Computed values

SrW4O12 (Im-3m, No. 229) by r2SCAN+U → average Bader charge of Sr 1.63 e, average Bader charge of W 3.11 e, average Bader charge of O -1.17 e
Mg3Ir2Cu (Cmmm, No. 65) by DFT-r2SCAN → average Bader charge of Mg 1.60 e, average Bader charge of Ir -2.03 e, average Bader charge of Cu -0.75 e
KEuMo2O8 (P-1, No. 2) by DFT-r2SCAN → average Bader charge of K 0.89 e, average Bader charge of Eu 2.21 e, average Bader charge of Mo 2.74 e, average Bader charge of O -1.07 e
CuAl3 (P42/n) by DFT-r2SCAN → average Bader charge of Cu -2.92 e, average Bader charge of Al 0.97 e
ZrZn8 (I4/mmm, No. 139) by DFT-r2SCAN → average Bader charge of Zr 1.29 e, average Bader charge of Zn -0.16 e
RbBaUSe4 (I4mm, No. 107) by r2SCAN+rVV10 → average Bader charge of Rb 0.82 e, average Bader charge of Ba 1.53 e, average Bader charge of U 1.97 e, average Bader charge of Se -1.08 e
Sc3Cu4Sn4 (Immm) by DFT-r2SCAN → average Bader charge of Sc 1.52 e, average Bader charge of Cu -0.38 e, average Bader charge of Sn -0.76 e
AgCuPuS3 (P-1, No. 2) by DFT-r2SCAN → average Bader charge of Ag 0.44 e, average Bader charge of Cu 0.55 e, average Bader charge of Pu 1.87 e, average Bader charge of S -0.95 e